## delafossite CuLaO<sub>2</sub> (R-3m, rhombohedral), -1.6% biaxial strain in the (10-10) plane
DFT (r2SCAN) results
remark: doubtful
hole effective mass m<sub>h</sub>* harmonically averaged over directions: 1.965 m_e

## V<sub>4</sub>MgCaO<sub>10</sub> (Amm2, orthorhombic)
PBEsol+DMFT results
highest long-lived on-site d-electron moment in the paramagnetic (PM) phase: 1.024 μB
largest instantaneous d-shell moment m<sub>inst</sub>: 1.595 μB

## NiGd<sub>2</sub>BaO<sub>5</sub> (Immm, orthorhombic)
BEEF-vdW results
maximum atom-resolved spin moment: 6.761 μB

## CaSnAs2O8 (C2/m)
rMGGAC results
computed E<sub>g</sub>^dir: 3.588 eV

## Al<sub>6</sub>CoLa (P4/mmm, tetragonal), on the lattice of LaCoGa6
HSE03 results
computed E<sub>g</sub>: 0.00 eV

## NiPt<sub>6</sub>Fe (P4/mmm, tetragonal)
DFT (PBEsol) results
electronic DOS in a window of about ±0.4 eV centered on the Fermi energy: 1.245 states/eV per atom
DOS spin polarization near E<sub>F</sub>: -15.97 %
maximum atom-resolved spin moment: 3.142 μB

## Pt<sub>2</sub>Mo<sub>3</sub>Co<sub>3</sub> (Pmm2, orthorhombic)
DFT (PBEsol) results
computed E<sub>g</sub>: 0.00 eV

## NTe (Cmcm, orthorhombic)
rev-vdW-DF2 results
ρ: 6.231 g/cm³
lattice constant a: 3.341 Å
b: 10.60 Å

## In<sub>3</sub>Pd<sub>2</sub> (P-3m1, trigonal), +1.2% biaxial strain in the (0001) plane
CHGNet 0.3.0 (machine-learned potential) results
strain energy: 0.927 meV atom⁻¹
average in-plane stress (tensile positive): 0.702 GPa

## La2DyAg (I4/mmm)
DFT (PBEsol) results
computed E<sub>g</sub>: 0.00 eV

## InAgSeTe (R3m, rhombohedral), +1.2% biaxial strain in the (0001) plane
DFT (r2SCAN) results
lattice strain perpendicular to the (0001) planes: -1.115 %

## Ca<sub>3</sub>GeO<sub>5</sub> (P-43m, cubic)
DFT (PBEsol) results
hole effective mass m<sub>h</sub>* harmonically averaged over directions: 2.021 m_e
polycrystalline shear modulus in the Voigt-Reuss-Hill approximation: 31.59 GPa
polycrystalline Young's modulus (Hill): 85.99 GPa
second-order elastic constant C<sub>11</sub>: 126.7 GPa
second-order elastic constant C<sub>12</sub>: 91.15 GPa